With a collision-limit estimate on ωB97M-V//PBE0-D3(BJ), we obtain for the gas-phase reaction InCl3(NH2Me) → InCl3 + MeNH2 (remark: not checked against measurements) a log10 of an upper bound on the high-pressure rate constant in s⁻¹ (200 °C) of 2.8, a log10 of an upper bound on the high-pressure rate constant in s⁻¹ (300 °C) of 5.4 and a log10 of an upper bound on the high-pressure rate constant in s⁻¹ (400 °C) of 7.3.

Calculations on the gas-phase reaction YCp2(NH2) → YCp2 + NH2 with a collision-limit estimate on ωB97M(2)//PBE0-D3(BJ) (remark: not checked against measurements) yield a log10 of an upper bound on the high-pressure rate constant in s⁻¹ (200 °C) of -27.5, a log10 of an upper bound on the high-pressure rate constant in s⁻¹ (300 °C) of -19.5 and a log10 of an upper bound on the high-pressure rate constant in s⁻¹ (400 °C) of -13.9.

Calculations on the gas-phase reaction BiH2Me → BiH2 + Me with a collision-limit estimate on ωB97M(2)//PBE0-D3(BJ) (remark: not checked against measurements) yield a log10 of an upper bound on the high-pressure rate constant in s⁻¹ (200 °C) of -5.5, a log10 of an upper bound on the high-pressure rate constant in s⁻¹ (300 °C) of -1.5 and a log10 of an upper bound on the high-pressure rate constant in s⁻¹ (400 °C) of 1.3.

With a collision-limit estimate on ωB97M(2)//PBE0-D3(BJ), we obtain for the gas-phase reaction Hf(CF3)Cl3 → HfCl3 + CF3 (remark: not checked against measurements) a log10 of an upper bound on the high-pressure rate constant in s⁻¹ (200 °C) of -14.3, a log10 of an upper bound on the high-pressure rate constant in s⁻¹ (300 °C) of -8.5 and a log10 of an upper bound on the high-pressure rate constant in s⁻¹ (400 °C) of -4.5.

With a collision-limit estimate on ωB97M(2)//PBE0-D3(BJ), we obtain for the gas-phase reaction Y(NHtBu)3 → Y(NHtBu)2 + NHtBu (remark: not checked against measurements) a log10 of an upper bound on the high-pressure rate constant in s⁻¹ (200 °C) of -21.0, a log10 of an upper bound on the high-pressure rate constant in s⁻¹ (300 °C) of -13.6 and a log10 of an upper bound on the high-pressure rate constant in s⁻¹ (400 °C) of -8.4.

With a collision-limit estimate on PBE0-D3(BJ), we obtain for the gas-phase reaction SnCpMe3 → SnMe3 + Cp (remark: not checked against measurements) a log10 of an upper bound on the high-pressure rate constant in s⁻¹ (200 °C) of -6.8, a log10 of an upper bound on the high-pressure rate constant in s⁻¹ (300 °C) of -2.3 and a log10 of an upper bound on the high-pressure rate constant in s⁻¹ (400 °C) of 0.9.

Calculations on the gas-phase reaction Ru(Me-amd)2 → Ru(Me-amd) + Me-amd (Me-amd: N,N'-dimethylacetamidinato) with a collision-limit estimate on ωB97M-V//PBE0-D3(BJ) (remark: not checked against measurements; a ground state's spin is unsure) yield a log10 of an upper bound on the high-pressure rate constant in s⁻¹ (200 °C) of -26.7, a log10 of an upper bound on the high-pressure rate constant in s⁻¹ (300 °C) of -18.4 and a log10 of an upper bound on the high-pressure rate constant in s⁻¹ (400 °C) of -12.6.

With a collision-limit estimate on ωB97M-V//PBE0-D3(BJ), we obtain for the gas-phase reaction SnCpCl3 → SnCl3 + Cp (remark: not checked against measurements) a log10 of an upper bound on the high-pressure rate constant in s⁻¹ (200 °C) of -4.1, a log10 of an upper bound on the high-pressure rate constant in s⁻¹ (300 °C) of 0.1 and a log10 of an upper bound on the high-pressure rate constant in s⁻¹ (400 °C) of 3.0.

With a collision-limit estimate on r2SCAN-D4//PBE0-D3(BJ), we obtain for the gas-phase reaction Nb(OMe)5 → Nb(OMe)4 + OMe (remark: not checked against measurements) a log10 of an upper bound on the high-pressure rate constant in s⁻¹ (200 °C) of -21.3, a log10 of an upper bound on the high-pressure rate constant in s⁻¹ (300 °C) of -14.3 and a log10 of an upper bound on the high-pressure rate constant in s⁻¹ (400 °C) of -9.4.

With a collision-limit estimate on CCSD(T)//PBE0-D3(BJ), we obtain for the gas-phase reaction Ir(C5Me5)(chd) → Ir(chd) + C5Me5 (chd: 1,3-cyclohexadiene) (remark: not checked against measurements) a log10 of an upper bound on the high-pressure rate constant in s⁻¹ (200 °C) of -36.5, a log10 of an upper bound on the high-pressure rate constant in s⁻¹ (300 °C) of -26.3 and a log10 of an upper bound on the high-pressure rate constant in s⁻¹ (400 °C) of -19.1.

With a collision-limit estimate on r2SCAN-D4//PBE0-D3(BJ), we obtain for the gas-phase reaction RuH2(PF3)4 → RuH(PF3)4 + H (remark: not checked against measurements) a log10 of an upper bound on the high-pressure rate constant in s⁻¹ (200 °C) of -17.6, a log10 of an upper bound on the high-pressure rate constant in s⁻¹ (300 °C) of -11.7 and a log10 of an upper bound on the high-pressure rate constant in s⁻¹ (400 °C) of -7.5.

With a collision-limit estimate on CCSD(T)//PBE0-D3(BJ), we obtain for the gas-phase reaction [MoCl5]2 → 2 MoCl5 (remark: not checked against measurements; a ground state's spin is unsure) a log10 of an upper bound on the high-pressure rate constant in s⁻¹ (200 °C) of 12.5.